YCu2Sn2 (space group P4/nmm); PBEsol; electronic DOS in a window of about ±0.2 eV centered on the Fermi energy: 0.320 states/eV per atom
orthorhombic Hf2Ti2In (space group Pmmm), (001) biaxial strain, ε = -1%; HLE17; electronic DOS in a window of about ±0.2 eV centered on the Fermi energy: 1.440 states/eV per atom